B2 HfOs, spin-orbit: if heavy by Ziman's formula (on r2SCAN's electron-phonon coupling, with PBEsol's spin-orbit correction) -> phonon-limited TCR at 300 K (r2SCAN, including any SOC correction) 0.363 % per K
BiIn3Te2 (P-3m1, trigonal), spin-orbit: if heavy by Ziman's formula (on r2SCAN's electron-phonon coupling, with PBEsol's spin-orbit correction) -> phonon-limited TCR at 300 K (r2SCAN, including any SOC correction) 0.341 % per K